Calculated properties

potassium copper arsenide (KCu$_4$As$_2$) [R-3m] (r2SCAN-optimized geometry) was studied in HSE06 + Boltzmann transport with a constant mean free path (remark: the same calculation in r2SCAN missed its lab check; the mean Hall coefficient's sign depends on the scattering that is assumed; so anisotropic that a polycrystal's value can lie far from the mean; numerically unsure, as it hardly conducts in one direction), where its ordinary Hall coefficient for B ∥ a and ω$_{cτ}$ ≪ 1 at 295 K (R$_H$ < 0 for electrons) equals 12.5 ×10⁻¹⁰ m³/C, its ordinary Hall coefficient R$_0$ in the low-field limit (T = 295 K, H ∥ c, negative for electrons) equals 5.89 ×10⁻¹⁰ m³/C and its low-field ordinary Hall constant at 295 K, averaged over field directions (positive if hole-like) equals 10.3 ×10⁻¹⁰ m³/C.
Within r2SCAN + Boltzmann transport with a constant relaxation time, tantalum nickel phosphide (TaNiP$_2$) [Pnma] (structure optimized with r2SCAN, axes chosen so that c > a > b) (remark: this method missed its lab check on Hall coefficients for a constant mean free path) is found to have an ordinary Hall coefficient for B ∥ a and ω$_{cτ}$ ≪ 1 at 295 K (R$_H$ < 0 for electrons) of 11.2 ×10⁻¹⁰ m³/C, a weak-field ordinary Hall coefficient at 295 K with the magnetic field along the b axis of 3.18 ×10⁻¹⁰ m³/C, an ordinary Hall coefficient R$_0$ in the low-field limit (T = 295 K, H ∥ c, negative for electrons) of 1.02 ×10⁻¹⁰ m³/C and a low-field ordinary Hall constant at 295 K, averaged over field directions (positive if hole-like) of 5.14 ×10⁻¹⁰ m³/C.
intermetallic TaNi$_3$ [Pmmn] (geometry optimized at the r²SCAN level, axis convention a < c < b) was studied in r2SCAN + Boltzmann transport with a constant mean free path (remark: this method missed its lab check; so anisotropic that a polycrystal's value can lie far from the mean), where its ordinary Hall coefficient for B ∥ a and ω$_{cτ}$ ≪ 1 at 295 K (R$_H$ < 0 for electrons) equals 2.89 ×10⁻¹⁰ m³/C, its weak-field ordinary Hall coefficient at 295 K with the magnetic field along the b axis equals 0.553 ×10⁻¹⁰ m³/C, its ordinary Hall coefficient R$_0$ in the low-field limit (T = 295 K, H ∥ c, negative for electrons) equals -0.033 ×10⁻¹⁰ m³/C and its low-field ordinary Hall constant at 295 K, averaged over field directions (positive if hole-like) equals 1.14 ×10⁻¹⁰ m³/C.
Within r2SCAN with spin–orbit coupling + Boltzmann transport with a constant mean free path, Bi$_2$Ge$_3$Te$_6$ [R3m] (r2SCAN-optimized geometry) (remark: the same calculation in r2SCAN missed its lab check; without dispersion, so weakly bound layers or chains may lie too far apart; its Fermi surface is small, so slight doping could change this greatly; it has a gap, or nearly one, in some functional, so may be no metal; a component's sign depends on the scattering that is assumed) is found to have an ordinary Hall coefficient for B ∥ a and ω$_{cτ}$ ≪ 1 at 295 K (R$_H$ < 0 for electrons) of -510 ×10⁻¹⁰ m³/C, an ordinary Hall coefficient R$_0$ in the low-field limit (T = 295 K, H ∥ c, negative for electrons) of 508 ×10⁻¹⁰ m³/C and a low-field ordinary Hall constant at 295 K, averaged over field directions (positive if hole-like) of -171 ×10⁻¹⁰ m³/C.
Within r2SCAN with spin–orbit coupling + Boltzmann transport with a constant relaxation time, YBi$_2$Cu$_2$O$_4$Se$_2$ [I4/mmm] (r2SCAN-optimized geometry) (remark: the same calculation in r2SCAN missed its lab check on Hall coefficients for a constant mean free path; so anisotropic that a polycrystal's value can lie far from the mean; numerically unsure, as it hardly conducts in one direction) is found to have an ordinary Hall coefficient for B ∥ a and ω$_{cτ}$ ≪ 1 at 295 K (R$_H$ < 0 for electrons) of -1.88 ×10⁻¹⁰ m³/C, an ordinary Hall coefficient R$_0$ in the low-field limit (T = 295 K, H ∥ c, negative for electrons) of 6.60 ×10⁻¹⁰ m³/C and a low-field ordinary Hall constant at 295 K, averaged over field directions (positive if hole-like) of 0.949 ×10⁻¹⁰ m³/C.
Li5Ni3N3 [P-62m] (r2SCAN structure) was studied in HSE06 + Boltzmann transport with a constant mean free path (remark: the same calculation in r2SCAN missed its lab check; a component's sign depends on the scattering that is assumed; so anisotropic that a polycrystal's value can lie far from the mean; numerically unsure, as it hardly conducts in one direction), where its ordinary Hall coefficient for B ∥ a and ω$_{cτ}$ ≪ 1 at 295 K (R$_H$ < 0 for electrons) equals 0.082 ×10⁻¹⁰ m³/C, its ordinary Hall coefficient R$_0$ in the low-field limit (T = 295 K, H ∥ c, negative for electrons) equals -13.9 ×10⁻¹⁰ m³/C and its low-field ordinary Hall constant at 295 K, averaged over field directions (positive if hole-like) equals -4.58 ×10⁻¹⁰ m³/C.
Within PBEsol + Boltzmann transport with a constant mean free path, 1T-Nb$_2$CS$_2$ [P-3m1] (r2SCAN-optimized geometry) (remark: the same calculation in r2SCAN missed its lab check; without dispersion, so weakly bound layers or chains may lie too far apart; so anisotropic that a polycrystal's value can lie far from the mean; numerically unsure, as it hardly conducts in one direction) is found to have an ordinary Hall coefficient for B ∥ a and ω$_{cτ}$ ≪ 1 at 295 K (R$_H$ < 0 for electrons) of -3.51 ×10⁻¹⁰ m³/C, an ordinary Hall coefficient R$_0$ in the low-field limit (T = 295 K, H ∥ c, negative for electrons) of -7.00 ×10⁻¹⁰ m³/C and a low-field ordinary Hall constant at 295 K, averaged over field directions (positive if hole-like) of -4.67 ×10⁻¹⁰ m³/C.
Within HSE06 + Boltzmann transport with a constant mean free path, lithium rhodium hydride (Li$_4$RhH$_5$) [I4/mmm] (r2SCAN-optimized geometry) (remark: the same calculation in r2SCAN missed its lab check) is found to have an ordinary Hall coefficient for B ∥ a and ω$_{cτ}$ ≪ 1 at 295 K (R$_H$ < 0 for electrons) of 0.209 ×10⁻¹⁰ m³/C, an ordinary Hall coefficient R$_0$ in the low-field limit (T = 295 K, H ∥ c, negative for electrons) of -6.87 ×10⁻¹⁰ m³/C and a low-field ordinary Hall constant at 295 K, averaged over field directions (positive if hole-like) of -2.15 ×10⁻¹⁰ m³/C.
scandium nickel silicide (ScNi$_2$Si$_2$) [I4/mmm] (r2SCAN-optimized geometry) was studied in PBEsol + Boltzmann transport with a constant mean free path (remark: the same calculation in r2SCAN missed its lab check), where its ordinary Hall coefficient for B ∥ a and ω$_{cτ}$ ≪ 1 at 295 K (R$_H$ < 0 for electrons) equals 0.982 ×10⁻¹⁰ m³/C, its ordinary Hall coefficient R$_0$ in the low-field limit (T = 295 K, H ∥ c, negative for electrons) equals -0.092 ×10⁻¹⁰ m³/C and its low-field ordinary Hall constant at 295 K, averaged over field directions (positive if hole-like) equals 0.624 ×10⁻¹⁰ m³/C.
Within LAK + Boltzmann transport with a constant mean free path, rock-salt SnP [Fm-3m] (r2SCAN structure) (remark: the same calculation in r2SCAN missed its lab check) is found to have an ordinary R$_H$ (295 K, B → 0) of -2.42 ×10⁻¹⁰ m³/C.
Within r2SCAN + Boltzmann transport with a constant relaxation time, barium niobium oxide (Ba$_2$Nb$_5$O$_9$) [P4/mmm] (r2SCAN-optimized geometry) (remark: this method missed its lab check on Hall coefficients for a constant mean free path; so anisotropic that a polycrystal's value can lie far from the mean) is found to have an ordinary Hall coefficient for B ∥ a and ω$_{cτ}$ ≪ 1 at 295 K (R$_H$ < 0 for electrons) of -6.82 ×10⁻¹⁰ m³/C, an ordinary Hall coefficient R$_0$ in the low-field limit (T = 295 K, H ∥ c, negative for electrons) of -3.31 ×10⁻¹⁰ m³/C and a low-field ordinary Hall constant at 295 K, averaged over field directions (positive if hole-like) of -5.65 ×10⁻¹⁰ m³/C.
Within r2SCAN with spin–orbit coupling + Boltzmann transport with a constant mean free path, hexagonal Ni$_3$Sn (r2SCAN-optimized geometry) (remark: the same calculation in r2SCAN missed its lab check; the mean Hall coefficient's sign depends on the scattering that is assumed; so anisotropic that a polycrystal's value can lie far from the mean) is found to have an ordinary Hall coefficient for B ∥ a and ω$_{cτ}$ ≪ 1 at 295 K (R$_H$ < 0 for electrons) of -2.72 ×10⁻¹⁰ m³/C, an ordinary Hall coefficient R$_0$ in the low-field limit (T = 295 K, H ∥ c, negative for electrons) of 0.327 ×10⁻¹⁰ m³/C and a low-field ordinary Hall constant at 295 K, averaged over field directions (positive if hole-like) of -1.71 ×10⁻¹⁰ m³/C.
Within PBEsol + Boltzmann transport with a constant relaxation time, α-pentatantalum trisilicide [I4/mcm] (r2SCAN-optimized geometry) (remark: the same calculation in r2SCAN missed its lab check on Hall coefficients for a constant mean free path) is found to have an ordinary Hall coefficient for B ∥ a and ω$_{cτ}$ ≪ 1 at 295 K (R$_H$ < 0 for electrons) of -4.89 ×10⁻¹⁰ m³/C, an ordinary Hall coefficient R$_0$ in the low-field limit (T = 295 K, H ∥ c, negative for electrons) of -7.71 ×10⁻¹⁰ m³/C and a low-field ordinary Hall constant at 295 K, averaged over field directions (positive if hole-like) of -5.83 ×10⁻¹⁰ m³/C.
Within LAK + Boltzmann transport with a constant mean free path, intermetallic ScAg$_2$In [Fm-3m] (r2SCAN-optimized geometry) (remark: the same calculation in r2SCAN missed its lab check; the mean Hall coefficient's sign depends on the scattering that is assumed) is found to have an ordinary R$_H$ (295 K, B → 0) of 0.177 ×10⁻¹⁰ m³/C.
Within r2SCAN + Boltzmann transport with a constant relaxation time, PdAsS [P2$_1$3] (r2SCAN-optimized geometry) (remark: this method missed its lab check on Hall coefficients for a constant mean free path; the mean Hall coefficient's sign depends on the scattering that is assumed) is found to have an ordinary R$_H$ (295 K, B → 0) of -4.28 ×10⁻¹⁰ m³/C.
Within HSE06 + Boltzmann transport with a constant mean free path, intermetallic Lu$_5$Ir$_2$ [C2/c] (r2SCAN-relaxed structure, b < c < a) (remark: the same calculation in r2SCAN missed its lab check) is found to have a low-field ordinary Hall constant at 295 K, averaged over field directions (positive if hole-like) of -6.96 ×10⁻¹⁰ m³/C.
Within r2SCAN + Boltzmann transport with a constant mean free path, CsHg [P-1] (r2SCAN structure, axes a < b < c) (remark: this method missed its lab check; the mean Hall coefficient's sign depends on the scattering that is assumed; the bands' parts of the mean Hall coefficient nearly cancel, so unequal scattering could change even its sign) is found to have a low-field ordinary Hall constant at 295 K, averaged over field directions (positive if hole-like) of 2.02 ×10⁻¹⁰ m³/C.
Within r2SCAN with spin–orbit coupling + Boltzmann transport with a constant mean free path, NaCl-type tin antimonide (r2SCAN-optimized geometry) (remark: the same calculation in r2SCAN missed its lab check; without dispersion, so weakly bound layers or chains may lie too far apart) is found to have an ordinary R$_H$ (295 K, B → 0) of -1.42 ×10⁻¹⁰ m³/C.
YMgTl [P-62m] (r2SCAN structure) was studied in r2SCAN with spin–orbit coupling + Boltzmann transport with a constant relaxation time (remark: the same calculation in r2SCAN missed its lab check on Hall coefficients for a constant mean free path; the mean Hall coefficient's sign depends on the scattering that is assumed; so anisotropic that a polycrystal's value can lie far from the mean), where its ordinary Hall coefficient for B ∥ a and ω$_{cτ}$ ≪ 1 at 295 K (R$_H$ < 0 for electrons) equals -101 ×10⁻¹⁰ m³/C, its ordinary Hall coefficient R$_0$ in the low-field limit (T = 295 K, H ∥ c, negative for electrons) equals 139 ×10⁻¹⁰ m³/C and its low-field ordinary Hall constant at 295 K, averaged over field directions (positive if hole-like) equals -20.8 ×10⁻¹⁰ m³/C.
Within r2SCAN with spin–orbit coupling + Boltzmann transport with a constant mean free path, antiperovskite La$_3$InN (r2SCAN-optimized geometry) (remark: the same calculation in r2SCAN missed its lab check; without dispersion, so weakly bound layers or chains may lie too far apart) is found to have an ordinary R$_H$ (295 K, B → 0) of -2.87 ×10⁻¹⁰ m³/C.
Within r2SCAN with spin–orbit coupling + Boltzmann transport with a constant relaxation time, shandite-type Rh$_3$In$_2$S$_2$ (r2SCAN-optimized geometry) (remark: the same calculation in r2SCAN missed its lab check on Hall coefficients for a constant mean free path) is found to have an ordinary Hall coefficient for B ∥ a and ω$_{cτ}$ ≪ 1 at 295 K (R$_H$ < 0 for electrons) of 6.39 ×10⁻¹⁰ m³/C, an ordinary Hall coefficient R$_0$ in the low-field limit (T = 295 K, H ∥ c, negative for electrons) of 9.41 ×10⁻¹⁰ m³/C and a low-field ordinary Hall constant at 295 K, averaged over field directions (positive if hole-like) of 7.40 ×10⁻¹⁰ m³/C.
Within r2SCAN + Boltzmann transport with a constant mean free path, D022 NbNi$_3$ (r2SCAN-optimized geometry) (remark: this method missed its lab check) is found to have an ordinary Hall coefficient for B ∥ a and ω$_{cτ}$ ≪ 1 at 295 K (R$_H$ < 0 for electrons) of 1.05 ×10⁻¹⁰ m³/C, an ordinary Hall coefficient R$_0$ in the low-field limit (T = 295 K, H ∥ c, negative for electrons) of 0.659 ×10⁻¹⁰ m³/C and a low-field ordinary Hall constant at 295 K, averaged over field directions (positive if hole-like) of 0.919 ×10⁻¹⁰ m³/C.
niobium vanadium silicide (Nb$_4$V$_2$Si$_5$) [Ibam] (r2SCAN-relaxed structure, c < a < b) was studied in r2SCAN + Boltzmann transport with a constant mean free path (remark: this method missed its lab check; a component's sign depends on the scattering that is assumed; the bands' parts of the mean Hall coefficient nearly cancel, so unequal scattering could change even its sign), where its ordinary Hall coefficient for B ∥ a and ω$_{cτ}$ ≪ 1 at 295 K (R$_H$ < 0 for electrons) equals -2.07 ×10⁻¹⁰ m³/C, its weak-field ordinary Hall coefficient at 295 K with the magnetic field along the b axis equals -2.49 ×10⁻¹⁰ m³/C, its ordinary Hall coefficient R$_0$ in the low-field limit (T = 295 K, H ∥ c, negative for electrons) equals 0.383 ×10⁻¹⁰ m³/C and its low-field ordinary Hall constant at 295 K, averaged over field directions (positive if hole-like) equals -1.39 ×10⁻¹⁰ m³/C.
Within r2SCAN with spin–orbit coupling + Boltzmann transport with a constant relaxation time, SrAu5 [P6/mmm] (r2SCAN structure) (remark: the same calculation in r2SCAN missed its lab check on Hall coefficients for a constant mean free path) is found to have an ordinary Hall coefficient for B ∥ a and ω$_{cτ}$ ≪ 1 at 295 K (R$_H$ < 0 for electrons) of -0.407 ×10⁻¹⁰ m³/C, an ordinary Hall coefficient R$_0$ in the low-field limit (T = 295 K, H ∥ c, negative for electrons) of -3.54 ×10⁻¹⁰ m³/C and a low-field ordinary Hall constant at 295 K, averaged over field directions (positive if hole-like) of -1.45 ×10⁻¹⁰ m³/C.
GeNb3S6 [P63/mcm] (r2SCAN structure) was studied in r2SCAN with spin–orbit coupling + Boltzmann transport with a constant mean free path (remark: the same calculation in r2SCAN missed its lab check; so anisotropic that a polycrystal's value can lie far from the mean), where its ordinary Hall coefficient for B ∥ a and ω$_{cτ}$ ≪ 1 at 295 K (R$_H$ < 0 for electrons) equals 11.3 ×10⁻¹⁰ m³/C, its ordinary Hall coefficient R$_0$ in the low-field limit (T = 295 K, H ∥ c, negative for electrons) equals 14.8 ×10⁻¹⁰ m³/C and its low-field ordinary Hall constant at 295 K, averaged over field directions (positive if hole-like) equals 12.5 ×10⁻¹⁰ m³/C.
Within HSE06 + Boltzmann transport with a constant mean free path, strontium palladium germanide (SrPd$_2$Ge$_2$) [I4/mmm] (r2SCAN-optimized geometry) (remark: the same calculation in r2SCAN missed its lab check) is found to have an ordinary Hall coefficient for B ∥ a and ω$_{cτ}$ ≪ 1 at 295 K (R$_H$ < 0 for electrons) of 0.210 ×10⁻¹⁰ m³/C, an ordinary Hall coefficient R$_0$ in the low-field limit (T = 295 K, H ∥ c, negative for electrons) of 0.843 ×10⁻¹⁰ m³/C and a low-field ordinary Hall constant at 295 K, averaged over field directions (positive if hole-like) of 0.421 ×10⁻¹⁰ m³/C.
Within PBEsol + Boltzmann transport with electron-phonon scattering, AuCu3-type YIn$_3$ [Pm-3m] (remark: the same calculation in r2SCAN missed its lab check on Hall coefficients for a constant mean free path) is found to have an ordinary R$_H$ (295 K, B → 0) of -3.16 ×10⁻¹⁰ m³/C and a lattice-scattering-limited Hall mobility at 295 K of 25 cm²/(V s).
La$_2$PI$_2$ [P-3m1] (r2SCAN-optimized geometry) was studied in HSE06 + Boltzmann transport with a constant relaxation time (remark: the same calculation in r2SCAN missed its lab check on Hall coefficients for a constant mean free path; without dispersion, so weakly bound layers or chains may lie too far apart; so anisotropic that a polycrystal's value can lie far from the mean; numerically unsure, as it hardly conducts in one direction), where its ordinary Hall coefficient for B ∥ a and ω$_{cτ}$ ≪ 1 at 295 K (R$_H$ < 0 for electrons) equals -3.22 ×10⁻¹⁰ m³/C, its ordinary Hall coefficient R$_0$ in the low-field limit (T = 295 K, H ∥ c, negative for electrons) equals -8.49 ×10⁻¹⁰ m³/C and its low-field ordinary Hall constant at 295 K, averaged over field directions (positive if hole-like) equals -4.98 ×10⁻¹⁰ m³/C.
Within LAK + Boltzmann transport with a constant mean free path, intermetallic BaCd$_2$ [Imma] (r2SCAN-relaxed structure, a < b < c) (remark: the same calculation in r2SCAN missed its lab check; the mean Hall coefficient's sign depends on the scattering that is assumed) is found to have an ordinary Hall coefficient for B ∥ a and ω$_{cτ}$ ≪ 1 at 295 K (R$_H$ < 0 for electrons) of -6.74 ×10⁻¹⁰ m³/C, a weak-field ordinary Hall coefficient at 295 K with the magnetic field along the b axis of 4.46 ×10⁻¹⁰ m³/C, an ordinary Hall coefficient R$_0$ in the low-field limit (T = 295 K, H ∥ c, negative for electrons) of -12.0 ×10⁻¹⁰ m³/C and a low-field ordinary Hall constant at 295 K, averaged over field directions (positive if hole-like) of -4.76 ×10⁻¹⁰ m³/C.
HfSb [P213] (r2SCAN structure) was studied in PBEsol + Boltzmann transport with a constant mean free path (remark: the same calculation in r2SCAN missed its lab check; the mean Hall coefficient's sign depends on the scattering that is assumed), where its ordinary R$_H$ (295 K, B → 0) equals 0.856 ×10⁻¹⁰ m³/C.
Within PBEsol + Boltzmann transport with a constant relaxation time, L12 HfIr$_3$ (r2SCAN-optimized geometry) (remark: the same calculation in r2SCAN missed its lab check on Hall coefficients for a constant mean free path) is found to have an ordinary R$_H$ (295 K, B → 0) of 2.09 ×10⁻¹⁰ m³/C.
CsTe$_2$O$_6$ [Fd-3m] (r2SCAN-optimized geometry) was studied in LAK + Boltzmann transport with a constant relaxation time (remark: the same calculation in r2SCAN missed its lab check on Hall coefficients for a constant mean free path; its Fermi surface is small, so slight doping could change this greatly; the mean Hall coefficient's sign depends on the scattering that is assumed), where its ordinary R$_H$ (295 K, B → 0) equals -13.3 ×10⁻¹⁰ m³/C.